When the (001) facet of rock-salt PbSe [Fm-3m, cubic] (15.6 Å film) is calculated with r²SCAN, the γ_surf is 0.2 J/m².
We ran GGA-PBEsol on the (100) facet of monoclinic NiAl [C2/m, monoclinic] (16.0 Å film) and found that its γ_surf is 2.1 J/m².
We ran GGA-PBEsol on the (001) surface of MnP-type PtGe [Pnma] (12.2 Å film) and found that its γ_surf is 1.4 J/m².
When the (110) facet of orthorhombic HfTiGe2Si2 [F222, orthorhombic] (6.4 Å film) is calculated with PET-OMat-S (machine-learned potential), the γ_surf is 1.4 J/m².
When the (010) facet of orthorhombic Ta2O5 [Cmmm, orthorhombic] (19.4 Å film) is calculated with PET-MAD-S 1.6 (machine-learned potential), the γ_surf is 0.8 J/m².
We ran PBE+D3(BJ) on the (11-20) facet of trigonal InGaAlAs3 [P3m1, trigonal] (4.1 Å film) (remark: doubtful: it includes the strain energy of another functional's geometry) and found that its γ_surf is 0.6 J/m².
We ran r²SCAN on the (110) facet of griceite (LiF) (9.9 Å film) and found that its γ_surf is 0.9 J/m². In the lab, LiF (Fm-3m) shows a surface energy of 0.34 J/m² (single crystal, solid-vapour).
When the (100) facet of orthorhombic Ti2NiSn [Ama2, orthorhombic] (4.6 Å film) is calculated with r²SCAN, the γ_surf is 1.4 J/m².